Simulation summary

1. V$_5$Al$_2$ (001) surface in C2/m, film thickness 19.9 Å: DFT-r2SCAN ⟨d$_{NN}$⟩ 2.523 Å, distance between the top and bottom atomic planes of the slab 18.36 Å, shortest nearest-neighbor distance 2.390 Å